Task: estimate the r2SCAN+rVV10 result for Am₂Bi (I4/mmm).
Answer: mean interband ε2 from 800 to 2500 nm 21

Task: estimate the r²SCAN result for Hf₄ZnC₂ (Cmcm).
Answer: mean interband ε2 from 800 to 2500 nm 25

Task: estimate the r²SCAN result for La₃Pt₅Si (Imma).
Answer: mean interband ε2 from 800 to 2500 nm 36

Q: What does r2SCAN+rVV10 give for Sc6SnTe5 (C2/m)?
A: The mean interband ε2 from 800 to 2500 nm is 5.2.

Task: estimate the r2SCAN+rVV10 result for Y₆C₂Bi₃ (I4/mmm).
Answer: mean interband ε2 from 800 to 2500 nm 11

Q: What does r²SCAN give for Zr2SbP (P63/mmc)?
A: The mean interband ε2 from 800 to 2500 nm is 34.

Task: estimate the r²SCAN result for CaCo2CP (Cmcm).
Answer: mean interband ε2 from 800 to 2500 nm 20

Task: estimate the r²SCAN result for Cu₇Ag (Fmmm).
Answer: mean interband ε2 from 800 to 2500 nm 1.8